DFT results

Q: What does HISS give for Bi2UO6 (P-3m1)?
A: The average electron effective mass is 3.34 m₀.

Task: estimate the MVS result for β-tetrathiafulvalene (C6H4S4) (3 GPa) (remark: doubtful).
Answer: average electron effective mass 2.17 m₀

Task: estimate the r2SCAN meta-GGA result for HgZn2Se2Te (Cm).
Answer: average electron effective mass 0.07 m₀

Task: estimate the optPBE-vdW result for In2Lu2SeS5 (Cm).
Answer: average electron effective mass 0.19 m₀

Task: estimate the rev-vdW-DF2 result for SnGeSTe (Pm) (-1.5% axial strain in the [010] direction) (remark: doubtful: the gap is so narrow that the bands may be inverted).
Answer: average electron effective mass 0.27 m₀

Q: What does DFT-LDA give for C12H14Cl4N4O2Pt (P-1) (3 GPa)?
A: The average electron effective mass is 2.58 m₀.

Task: estimate the OFR2 result for InAl2PSb2 (Cm) (remark: doubtful).
Answer: average electron effective mass 0.12 m₀

Q: What does rev-vdW-DF2 give for AgS2TaO7 (Cmcm) (under biaxial strain of +1.6% in the (100) plane, other dimensions fixed) (remark: doubtful)?
A: The average electron effective mass is 2.30 m₀.

Task: estimate the DFT (PBEsol) result for MnCdTe2 (Cm) (-1% biaxial strain parallel to (001)).
Answer: average electron effective mass 1.21 m₀

Q: What does N12 give for C14H8Se2 (Pbca) (at 2 GPa)?
A: The average electron effective mass is 2.01 m₀.

Q: What does r2SCAN meta-GGA give for Ti2RuNiSb2 (I-42d)?
A: The average electron effective mass is 0.98 m₀.

Task: estimate the r2SCAN meta-GGA result for Mo2BaO4 (Imma) (remark: doubtful).
Answer: average electron effective mass 1.12 m₀

Task: estimate the DFT (PBEsol) result for BiInLiCs (R3m) (remark: doubtful: the gap is so narrow that the bands may be inverted).
Answer: average electron effective mass 0.34 m₀

Task: estimate the HSE06 hybrid DFT result for MgB4 (Pnma) (under biaxial strain of +3.6% in the (001) plane, other dimensions fixed).
Answer: average electron effective mass 0.43 m₀

Task: estimate the GLLB-SC result for Na2AuGaF6 (C2/m) (+1% biaxial strain in the (100) plane).
Answer: average electron effective mass 1.29 m₀

In the lab, ZnSe (cubic, F-43m) shows an electron mass of 0.17 m_e.
Q: What does LAK give for ZnSe (R-3m)?
A: The average electron effective mass is 0.23 m₀.

Task: estimate the EV93 result for K2CuAuI6 (I4/mmm).
Answer: average electron effective mass 0.32 m₀

Task: estimate the rSCAN result for GeZrO3 (R3m) (remark: doubtful).
Answer: average electron effective mass 1.08 m₀

Q: What does WC give for LiNbO3-type SnZnO3 (+3.6% axial strain in the [1-100] direction)?
A: The average electron effective mass is 0.18 m₀.

Task: estimate the r2SCAN meta-GGA result for SrHOCl (P63mc).
Answer: average electron effective mass 0.42 m₀

Q: What does DFT (PBEsol) give for CrMg3N4 (C2/m)?
A: The average electron effective mass is 1.10 m₀.

Q: What does PBEsol+D3 give for CH4N2O (P2_12_12) (remark: doubtful)?
A: The average electron effective mass is 3.04 m₀.

Q: What does HSE06 hybrid DFT give for PdCs2F3I (Amm2) (remark: doubtful)?
A: The average electron effective mass is 1.37 m₀.

Q: What does HSE06 hybrid DFT give for SnZnNa2Te4 (I-4)?
A: The average electron effective mass is 0.27 m₀.

Task: estimate the r2SCAN+rVV10 result for wolframite-type MgWO4 (P2/c).
Answer: average electron effective mass 2.30 m₀

Q: What does DFT-LDA give for C8H12O4 (P-1) (at 8 GPa)?
A: The average electron effective mass is 2.60 m₀.

Q: What does r2SCAN meta-GGA give for AgLuS2 (R-3m) (remark: doubtful)?
A: The average electron effective mass is 0.97 m₀.

Q: What does MVS give for CdP2 (Pna21) (+2% biaxial strain in the (100) plane, other dimensions held)?
A: The average electron effective mass is 0.53 m₀.

Task: estimate the r2SCAN meta-GGA result for Mg2Cd3S3Se2 (Imm2) (-0.5% uniaxial strain along [001]).
Answer: average electron effective mass 0.19 m₀

Task: estimate the r2SCAN+rVV10 result for WTe2 (P-6m2) (-1.5% biaxial strain parallel to (0001)).
Answer: average electron effective mass 0.44 m₀

Q: What does DFT (PBEsol) give for HgPbSe2 (Pmc2_1)?
A: The average electron effective mass is 0.45 m₀.

Q: What does DFT-LDA give for ScGa5N6 (Pmm2)?
A: The average electron effective mass is 0.23 m₀.